Computed values

Crystal; Symmetry; System; Functional; Remark; Result
Al2InP2As; Cm, monoclinic; -; LDA; -; theoretical minimum vertical band gap 1.592 eV
CsCl-type RuSi; Pm-3m, cubic; -; PBEsol; -; density of electronic states g(E) within roughly 0.4 eV on either side of the Fermi level 0.163 states/eV per atom
MnAsS4; C2/m, monoclinic; -; r²SCAN+rVV10; -; average layer-to-layer distance 5.733 Å
Ni2ZrSi2; I4/mmm, tetragonal; lithium at the nickel position, substitution level 1/10; HSE06; -; density of electronic states g(E) within roughly 0.4 eV on either side of the Fermi level 0.357 states/eV per atom
pyroxene CoSrGe2O6; -; (001) surface plane, film thickness 10.5 Å; HSE12; -; theoretical energy band gap 4.40 eV
TiYF6; Fm-3m, cubic; (001) surface plane, film thickness 8.2 Å; HSE06; -; theoretical energy band gap 3.53 eV
KHS; Cmcm, orthorhombic; (100) surface plane, film thickness 9.3 Å; WC; -; ionization potential 4.60 eV
Al4AuPt; P4/mmm, tetragonal; neutral missing aluminum atom, 24 atoms per supercell, pure elements as reference; r²SCAN; -; formation energy E_f 2.04 eV
Cu8Sb; -; (110) film, about 11 Å thick, with Au for the outermost Cu; HISS; -; workfunction 5.44 eV
stannite-type SnZnCu2S4; -; mercury at the copper position, substitution level 1/8; r²SCAN; -; "a 5.480 Å; lattice constant c 10.92 Å; mean dopant-site bond length (CN = 4) 2.540 Å; lattice volume change on a per-atom basis 3.526 %"
Cs2ThBr5I; I4mm; Sr substituting for Cs, 1 in 8; r²SCAN+D4; -; "total spin magnetic moment of the cell 1 Bohr magnetons; largest single-site spin moment (m_max) 0.253 Bohr magnetons"
Ni2PdFeMn2; P4mm, tetragonal; -; SevenNet-0 (machine-learned potential); doubtful: it relaxed to a cell whose proportions differ from the given one's by over 8%; "modulus of rigidity (Hill average) 60.07 GPa; Young's modulus (Voigt–Reuss–Hill average) 158.5 GPa; single-crystal elastic constant C11 204.9 GPa; single-crystal elastic constant C12 74.82 GPa; single-crystal elastic constant C13 138.2 GPa; single-crystal elastic constant C33 258.6 GPa"
YScCSe; P63mc; (11-20) surface, 3.6 Å film; HSE06; -; theoretical energy band gap 2.10 eV
PtOF2; -; Cl substituting for F (2-fold site) in a sheet, 1 in 16; N12-SX; -; "theoretical max. energy gap near EF 2.420 eV; theoretical HOMO-LUMO energy gap ΔEHL 2.420 eV"
TaZr2Hf2Se10; P-3m1, trigonal; neutral hafnium interstitial, 45-atom simulation cell; r²SCAN+SOC; -; density of electronic states g(E) within roughly 0.4 eV on either side of the Fermi level 0.334 states/eV per atom
V4Rh4Co; I4/mmm; -; r²SCAN; -; "a 8.033 Å; lattice constant c 3.653 Å"
Cd5HgS2Se4; P3; -; HSE06; -; formation energy -0.69 eV atom⁻¹
Zn2Cd2S3Se; R3m, rhombohedral; gold at the cadmium position (site 1 of 4), substitution level 1/12; r²SCAN; doubtful: the moment doesn't fit the electron count, so bands are partly filled on this k-mesh; "total spin magnetic moment of the cell 0.555 Bohr magnetons; largest single-site spin moment (m_max) 0.109 Bohr magnetons"
Ga4AlBN4BiSb; Cm, monoclinic; -; r²SCAN+SOC; -; density of electronic states g(E) within roughly 0.4 eV on either side of the Fermi level 0.213 states/eV per atom
Al2InP2Sb; I-4m2, tetragonal; -; HSE06; -; formation energy -0.40 eV atom⁻¹
Rh2W; I4_1/amd, tetragonal; (001) surface plane, film thickness 5.7 Å; HSE06; -; theoretical energy band gap 0.00 eV
PdYBa2O6; Fm-3m, cubic; scandium at the yttrium position, substitution level 1/4; HSE06; doubtful: the cells may be in different spin or electronic states, so their differences needn't come from the stated change; substitutional energy -0.15 eV
In6ZnBa; P4/mmm, tetragonal; neutral missing indium atom (next to 5 In), 32 atoms per supercell, pure elements as reference; PBEsol; -; formation energy E_f 0.09 eV
GaNi14Mo; P4/mmm, tetragonal; platinum at the nickel position (site 1 of 5), substitution level 1/28; OFR2; -; "density of electronic states g(E) within roughly 0.4 eV on either side of the Fermi level 1.294 states/eV per atom; spin polarisation near the Fermi level -35.22 %; total spin magnetic moment of the cell 8.996 Bohr magnetons; largest single-site spin moment (m_max) 0.707 Bohr magnetons"